First-principles data

When Hf₃SiO₈ (space group C2/m, monoclinic) (+2% biaxial strain in the (010) plane) is calculated with PBE, the volume per atom is 11.8 Å³ per atom.
We ran SevenNet-l3i5 (machine-learned potential) on CdMnTe₂ (space group Cm, monoclinic) and found that its volume per atom is 34.1 Å³ per atom.